Crystal  Space group  System  Functional  Remark  Isotropic part of the ¹³⁹La hyperfine tensor [MHz]  Anisotropic ¹³⁹La hyperfine coupling constant b (A∥ = a + 2b) [MHz]
HfO2  Pca21  La on Hf's site next to Y on Hf's site, charge -1, spin 1/2, about C1 symmetry, nucleus: La with 8 O at 2.29 to 3.08 Å, part of the defect, 2.29 Å from the atom with the most spin  DD-PBE0 on HSE06 geometries  this charge is never the stable one; the electron may be partly the host's own; the isotropic part lacks core polarization  142  55.6
hexagonal La2O3  -  N on the O site next to Zr on the La site (N_O–Zr_La), charge +3, spin 1/2, on the O site with 4 La at a mean 2.39 Å, about C1 symmetry, nucleus: La with 7 O at 2.31 to 2.94 Å and 1 N at 2.70 Å, 2.7 Å from the atom with the most spin  HSE06  the isotropic part lacks core polarization  31.3  14.0
zircon (ZrSiO4)  -  La on the Zr site next to N on the O site (La_Zr–N_O), charge +1, spin 1/2, about C1 symmetry, nucleus: La with 7 O at 2.29 to 2.47 Å and 1 N at 2.64 Å, part of the defect, 2.64 Å from the atom with the most spin  HSE06  a lower, rearranged state exists; the isotropic part lacks core polarization  39.1  23.7
alpha-Al2O3  No. 167  C on the Al site next to La on the Al site (C_Al–La_Al), charge +2, spin 1/2, about C1 symmetry, nucleus: La with 11 O at 2.14 to 3.05 Å, part of the defect, 2.14 Å from the atom with the most spin  PBEsol on HSE06 geometries  the isotropic part lacks core polarization  22.2  82.4